InAlP2S8 (P222); r²SCAN+rVV10 shifted to the HSE06 gap; direct absorption onset at α = 1 μm⁻¹: 3.67 eV; calculated energy difference ΔE (absorption onset minus band gap): 0.06 eV; direct absorption onset at α = 10 μm⁻¹: 4.32 eV; coefficient of direct absorption for 589 nm light: 0.00 per μm; ideal solar cell efficiency for a 0.5 μm thick absorber with direct absorption only: 0.6 %